Simulation summary

| Crystal | Symmetry | System | Functional | Peak σS² along the most favorable axis relative to σS² along the least favorable axis at equal n-type doping (300 K) | Fermi surface complexity factor at 300 K for a hole concentration of 10²⁰ cm⁻³ | Ratio of the maximum p-type power factor along the best axis to the worst-axis power factor at the same carrier concentration and 300 K |
|---|---|---|---|---|---|---|
| MgHgIn4Se8 | F-43m | temperature: 300, doping: 20 | r2SCAN | 1.0 | 4.0 | 1.0 |